Calculated properties

HSEsol predicts that the lutetium aluminum oxide LuAlO3 (R-3c) has a computed band gap of 6.83 eV. PBE predicts that the lanthanum yttrium aluminum oxide LaYAl2O6 (I-42m) (-3% [001] uniaxial strain) (remark: doubtful) has a hole mass (harmonic mean over directions) of 2.145 m_e. HSE06@PBE predicts that alpha-AlNaH4 ((001) plane strained biaxially by -4.5%, remaining dimensions unchanged) has a computed smallest direct gap of 5.801 eV. PBE predicts that CdBe3SSe3 (R3m) has a hole mass (harmonic mean over directions) of 0.460 m_e. PBEsol predicts that the barium scandium ruthenium oxide Ba2ScRuO6 (Fm-3m) has a density of states within about 0.2 eV of the Fermi level of 0.259 states/eV per atom and a spin polarisation near the Fermi level of 26.05 %. PET-OMat-S (machine-learned potential) gives an atomically thin sheet of BiSbIBr5 (biaxially strained in plane by +0.75%) an energy relative to the unstrained cell of 0.332 meV/atom and a mean in-plane stress, positive in tension of 0.119 N/m. LDA gives the Ca-Bi-Pb compound CaBi2Pb (P4/mmm) (+0.5% [100] uniaxial strain) a computed band gap of 0.00 eV. PBE predicts that the nickel cadmium germanide Ni4Cd3Ge3 (P2/m) (at 10 GPa) has a density of states within about 0.2 eV of the Fermi level of 0.323 states/eV per atom.